Calculated properties

[DFT-PBEsol] CuAuO (Cmme, orthorhombic), cobalt-on-copper substitution, substituted fraction x = 1/8: lattice parameter along the a axis = 6.026 Å, lattice parameter c = 4.169 Å, mean distance between the dopant and its 2 nearest neighbours = 1.812 Å, lattice volume change on a per-atom basis = -0.824 %
[LDA (VWN)] ZnLi, slab model of the (111) surface, ca. 14 Å thick, outermost zinc exchanged for cadmium: near-Fermi-level density of states (DOS, window half-width ≈ 0.2 eV) = 0.429 states/eV per atom
[DFT-PBE] In2GaAlO6 (P1), neutral In vacancy (6-fold site), 30-atom cell, from the pure elements (remark: doubtful: it includes the strain energy of another functional's geometry): E_f = 6.50 eV
[DFT (LDA)] Bi2Ru2O7 (bismuth ruthenium oxide) (I41/amd, tetragonal), neutral bismuth antisite on the ruthenium site, 44-atom supercell, referenced to the pure elements (remark: doubtful): E_f = 1.25 eV
[DFT-PBEsol] (100) orthorhombic perovskite strontium zirconium trioxide surface (Pnma, orthorhombic), thickness t = 11.6 Å: surface formation energy = 1.25 J/m^2
[DFT-PBEsol] HfTa2C3 (P-3m1), (10-10) surface, 8.3 Å film: average nearest-neighbor distance = 2.085 Å, film thickness (nucleus to nucleus) = 7.041 Å, minimum nearest-neighbour distance = 1.987 Å
[DFT-r2SCAN] AlNbO4 (aluminum orthoniobate) (Pnc2, orthorhombic): computed maximum gap around the Fermi energy = 3.575 eV, computed HOMO-LUMO gap = 3.575 eV
[DFT-PBEsol] Y2MgS4 (I41/amd, tetragonal): lattice parameter along the a axis = 7.811 Å, lattice parameter c = 11.04 Å